Q: What does r²SCAN+rVV10 give for (PCl$_3$)(POCl$_3$) (P-1)?
A: The density is 2.10 g/cm³, the energy above competing phases is 7 meV/atom and the cohesive energy is 3.07 eV/atom.

In experiments on Bi2O3 (P21/c), the cohesive energy is 3.61 eV per atom (heats of formation). In experiments on Bi2O3 (α (bismite), P21/c), the density is 9.371 g/cm³ (298 K, X-ray density).
Task: estimate the r2SCAN meta-GGA result for Bi$_2$O$_3$ (Fd-3m).
Answer: density 8.54 g/cm³, energy above competing phases 36 meV/atom and cohesive energy 3.86 eV/atom

Task: estimate the r²SCAN+rVV10 result for Tl$_2$PbSnF$_6$ (P1).
Answer: density 7.59 g/cm³ and cohesive energy 3.92 eV/atom

In experiments on ZrOS (cubic, P213), the density is 4.87 g/cm³.
Task: estimate the r²SCAN+rVV10 result for ZrOS (P3m1).
Answer: density 4.56 g/cm³, energy above competing phases 229 meV/atom and cohesive energy 6.58 eV/atom